Crystal	Symmetry	Theory	Cell volume per atom [Å³ per atom]
PtCo3Al4	P4/mmm	optB88-vdW	13